crystal & space group & theory & V/N [A^3/atom] \\
\hline
Sc2PdIn & No. 123 & r²SCAN & 20.2 \\